Computed values

ordered Ga0.2Al0.8N (space group I4/m), +0.5% uniaxial strain along [001] by G0W0+BSE → refractive index at 589 nm with excitons 2.331